DFT results

aqueous cleavage of the Si-O bond of Si(OH)2-O in the ring Si(OH)2O(SiH2O)4 (a cluster model of SiO2) by HF with H3O⁺, microsolvated by 3 additional H2O, c(preassociated etchant) = 1 mol/L, associative path by r2SCAN-D4/SMD//B3LYP-D4 (remark: this method missed its lab check) -> ΔG(INT3, adduct) vs. separated reactants at 25 °C 37.7 kJ/mol, ΔG(isolated reactants → Si–O cleavage TS4) at 25 °C 49.9 kJ/mol, free energy of the product complex with respect to the isolated reactants at 25 °C 9.3 kJ/mol
bare Ru(0001) slab, reaction Ru(EtCp)(dmpd) → C14H19Ru* + H* (by C-H scission; Ru(EtCp)(dmpd) = (2,4-dimethylpentadienyl)(ethylcyclopentadienyl)ruthenium) at a full inhibitor layer of aniline (bound by aniline → C6H6N* + ½ H2; 1.9 per nm²), 1.57 nm² supercell by rev-vdW-DF2//r2SCAN+rVV10 (remark: not checked against measurements) -> transition-state level, with the zero of energy at the separated reactants -0.36 eV, activation barrier from the adsorbed state 0.53 eV, change in transition-state energy on inhibition, inhibited minus uninhibited, most favourable site on each surface 0.80 eV, E(adsorbed products) − E(separated reactants) -1.03 eV
Al- and Nb-codoped o-HfO$_2$ (Pca2₁), Al at 6.25% and Nb at 6.25% of the cation sublattice, single-domain (001) epitaxial film at -2% in-plane biaxial strain, single Hf$_{28}$Al$_2$Nb$_2$O$_{64}$ SQS, 1 ∥ long axis, 3 ∥ polarization defined relative to the fluorite phase by DFT (PBEsol) (remark: not checked against measurements) -> piezoelectric coefficient e$_{33}$ -0.77 C m⁻², piezoelectric coefficient e$_{31}$ -1.29 C m⁻², piezoelectric coefficient e$_{32}$ -1.54 C m⁻², piezoelectric coefficient e$_{15}$ -0.22 C m⁻², piezoelectric coefficient e$_{24}$ 0.68 C m⁻²
Pd$_5$AgP [#123] by r2SCAN + spin-orbit coupling + Boltzmann transport (remark: the same calculation in r2SCAN missed its lab check) -> ρ$_{ph}$ along the a axis at 673 K 22.8 μΩ cm, c-axis phonon-limited resistivity at 673 K 26.8 μΩ cm, phonon-limited electrical resistivity at 673 K, averaged over directions 24.0 μΩ cm
Mo$_3$Al [#223], freestanding (111) thin film (t = 0.46 nm), thickness 7 atomic layers, two Al-terminated surfaces, T = 300 K, I ∥ [10-1], resolved by atomic-sphere weights by r2SCAN meta-GGA -> proportion of the total ballistic conductance G$_{bal}$ in atomic plane 7 from the top (a plane of aluminum) 2.3 %
YAG (yttrium aluminum garnet) [#230], point defect As$_\text{Y}$ by DD-RSH-CAM (remark: a further charge may be stable) -> most positive thermodynamically stable charge state 2 e, lowest stable charge state 0.00 e
gaseous CuMe, name: methylcopper by binary-encounter-Bethe (BEB) theory on Hartree-Fock orbitals with an ωB97M-V threshold (remark: not checked against measurements; Hartree-Fock's electronic state may differ from DFT's) -> Maxwell-averaged electron ionisation rate coefficient ⟨σv⟩ at T$_e$ = 2 eV 2.5e-16 m³/s, Maxwell-averaged electron ionisation rate coefficient ⟨σv⟩ at T$_e$ = 3 eV 1.6e-15 m³/s, Maxwell-averaged electron ionisation rate coefficient ⟨σv⟩ at T$_e$ = 5 eV 8.7e-15 m³/s, Maxwell-averaged electron ionisation rate coefficient ⟨σv⟩ at T$_e$ = 10 eV 4.1e-14 m³/s
aqueous cleavage of the Sn-O bond of Sn(OH)3-OZn(OH)(H2O)2 (a cluster model of an oxide of In, Ga, Zn or Sn, such as IGZO or ITO) by OH⁻, with 3 extra water molecules treated explicitly, 1 mol L⁻¹ etchant, via hydrolysis by r2SCAN-D4/SMD//B3LYP-D4 (remark: this method missed its lab check; includes the metal's uptake of water; the metal may hold too few waters; forms with a further bridge, which can be much lower, were left out) -> ΔG of the reactant complex vs. separated reactants (25 °C) -137.0 kJ/mol, activation free energy ΔG‡ for breaking the Sn-O bond at 25 °C (referenced to infinitely separated reactants) -80.9 kJ/mol, free energy of the product complex with respect to the isolated reactants at 25 °C -120.9 kJ/mol
LaPtGe [#109], cell and coordinates from the r²SCAN meta-GGA by HSE06 + Boltzmann transport with a constant relaxation time (remark: the same calculation in r2SCAN missed its lab check on Hall coefficients for a constant mean free path) -> normal Hall coefficient at 295 K (low field along a, negative for n-type conduction) 4.52 ×10⁻¹⁰ m³/C, low-field ordinary R$_H$ (295 K, H ∥ c) 0.382 ×10⁻¹⁰ m³/C, direction-averaged initial slope dρ_H/dB of the ordinary Hall resistivity at 295 K (negative if electron-like) 3.14 ×10⁻¹⁰ m³/C
amorphous HfO$_2$ surface with an OH density of 6.7 nm⁻², reaction O-H* + Hf(NEtMe)4 → O-Hf(NEtMe)3* + HNEtMe (Hf(NEtMe)4 = tetrakis(ethylmethylamido)hafnium) at a full inhibitor layer of butanethiol (bound by BuSH + OH* → C4H9S* + H2O; 3.3 per nm²), surface cell area 1.19 nm², p = 10 Pa by transition-state theory on HSE06-D3(BJ)//r2SCAN+rVV10 (remark: not checked against measurements; from a constrained structure, not a true saddle; one patch of a glass that a learned potential made; with estimated vibrations) -> log10 of the forward rate constant from the adsorbed state (s⁻¹) at 250 °C -4.5
trigonal LN, point defect As$_\text{Nb}$ by r2SCAN with HSE06 band edges (remark: the carriers may be the host's own; a charge may not be stable) -> most positive thermodynamically stable charge state 4 e
NbPS [#71], r2SCAN-relaxed structure, a < b < c by r2SCAN meta-GGA -> ballistic conductance per unit area across the (111) plane 0.377 ×10¹⁵ S/m²